formula & space group & theory & result \\
\hline
triclinic B2 Hf2 O7 & P-1 & r²SCAN & shear modulus 104 GPa; Young's modulus 274 GPa \\
YAsO4 & P4/nbm & r²SCAN & net moment 0.00 μB/atom \\